Simulation summary

| Crystal | Symmetry | System | expt. | Method | Remark | Result |
|---|---|---|---|---|---|---|
| SrNi2TeO6 | R3 | neutral Cu interstitial, 40-atom cell | - | r2SCAN0 | - | calculated E_LUMO − E_HOMO 2.227 eV; total spin moment ms of the cell 1 μB; largest on-site spin moment 1.757 μB |
| Hf₅In₃ | - | film, in (110) orientation,, roughly 11 Å in thickness, a {100} face of the cubic parent, outermost indium substituted with tin | - | PBEsol | - | electronic density of states near the Fermi level (within about 0.2 eV) 0.922 states/eV per atom |
| LiNbO3-type magnesium titanate | - | Mg-site Ge, site fraction 1/8 | undoped MgTiO3 (R-3): band gap 3.7 eV (298 K) | HSE06 | - | calculated largest energy gap near the Fermi level 2.651 eV; calculated E_LUMO − E_HOMO 2.651 eV |
| InSnI₃ | #12 | (110) slab, film thickness 8.6 Å | - | HSE06 | - | electron affinity 3.26 eV |
| Hf₅AlPb₂ | - | film, in (101) orientation,, film thickness ~7 Å | - | PBEsol | - | lattice parameter along the a axis 11.07 Å; length of lattice vector b 12.36 Å; mean nearest-neighbour distance 2.861 Å; thickness between the outermost atoms 6.267 Å |
| In₂AlSb₃ | #36 | (100) slab, film thickness 8.9 Å | - | HSE06 | - | electronic density of states near the Fermi level (within about 0.2 eV) 0.276 states/eV per atom |
| Sr₃Sn₂O₇ | #63 | O-site Br (site 1 of 4), site fraction 1/28 | - | PBEsol+D3(BJ) | doubtful: it includes the strain energy of another functional's geometry | energy of substitution 3.90 eV |
| AuAg₂Sn | #119 | Ag-site Pt (site 1 of 2), site fraction 1/16 | - | r2SCAN | - | electronic density of states near the Fermi level (within about 0.4 eV) 0.222 states/eV per atom |